At the r2SCAN+U level, Ca2W3O8 in Cm shows a formation energy of -2.43 eV per atom.
At the DFT (r2SCAN) level, La2BC2 in I4/mmm shows a formation energy of -0.43 eV per atom.
According to DFT (r2SCAN), SrPt2GeSi in P4/nmm has a formation energy of -0.91 eV per atom.
According to DFT (r2SCAN), SrCaMo2O8 in I-4m2 has a formation energy of -2.71 eV per atom.
At the DFT (r2SCAN) level, LaPdZnSi2 in I-4m2 shows a formation energy of -0.80 eV per atom.
According to r2SCAN+rVV10, C16H22N2 in P-1 has a formation energy of -0.11 eV per atom.
At the r2SCAN+rVV10 level, C5H4CaN2O5 in P21/c shows a formation energy of -1.01 eV per atom.
According to DFT (r2SCAN), Y6Ag5In in Cmmm has a formation energy of -0.38 eV per atom.
According to r2SCAN+rVV10, Sr3GeI8 in C222 has a formation energy of -1.49 eV per atom.
At the DFT (r2SCAN) level, FeRuPtAl in F-43m shows a formation energy of -0.59 eV per atom.
At the r2SCAN+rVV10 level, Lu2Te3 (lutetium(III) telluride) in Fddd shows a formation energy of -1.55 eV per atom.
At the r2SCAN+rVV10 level, Na3Li2I3Br2 in I4/mmm shows a formation energy of -1.54 eV per atom.
According to DFT (r2SCAN), Ag5TeSe4 in P-1 has a formation energy of 0.00 eV per atom.
According to DFT (r2SCAN), LuV6Sn6 in P6/mmm has a formation energy of -0.24 eV per atom.
At the r2SCAN+rVV10 level, Rb4La3NpSe8 in R-3m shows a formation energy of -2.01 eV per atom.
According to r2SCAN+rVV10, CsCaInCl6 in P312 has a formation energy of -2.12 eV per atom.
At the r2SCAN+rVV10 level, RbBaCuCl4 in P2_1/m shows a formation energy of -2.12 eV per atom.
According to DFT (r2SCAN), YFeNiGe2 in I-4m2 has a formation energy of -0.57 eV per atom.
According to r2SCAN+rVV10, C13H20O4 in C2 has a formation energy of -0.33 eV per atom.
According to r2SCAN+U+rVV10, Ag2CrCl6 in P-1 has a formation energy of -0.92 eV per atom.
At the DFT (r2SCAN) level, Sc2Ir2Ga3Al in Cm shows a formation energy of -0.82 eV per atom.
At the DFT (r2SCAN) level, Zr13Rh2 in P-1 shows a formation energy of -0.20 eV per atom.
According to DFT (r2SCAN), SrIrO3 in R-3c has a formation energy of -1.79 eV per atom.
According to r2SCAN+rVV10, NaAgHfCl6 in P-31c has a formation energy of -1.84 eV per atom.